First-principles data

LiInTi2O6 [R3]
functional: DFT-PBEsol
calculated largest energy gap near the Fermi level: 3.363 eV
calculated E_LUMO − E_HOMO: 3.363 eV

Na2Li2TeSe [R3m]
functional: PBE+D3(BJ)
calculated largest energy gap near the Fermi level: 1.949 eV
calculated E_LUMO − E_HOMO: 1.949 eV

α-GaN
functional: HSE06@PBE
calculated largest energy gap near the Fermi level: 3.201 eV
calculated E_LUMO − E_HOMO: 3.201 eV
experiment: band gap = 3.44 eV (2H, direct)

willemite-II Si3N4, O incorporated on the N sublattice, 12.5% O substitution
functional: RPBE
calculated largest energy gap near the Fermi level: 3.151 eV
calculated E_LUMO − E_HOMO: 0.000 eV
experiment: undoped Si3N4 (amorphous): band gap = 5.0 eV (approximate value)